ScPt3Al2 in P63/mmc, no. 194 by r²SCAN -> ΔEf -1.25 eV/atom
ordered Sn0.6Ge0.4Se2 in C2/m, no. 12, two-dimensional structure, 1 layer by rVV10 -> conduction band minimum below the vacuum level 5.79 eV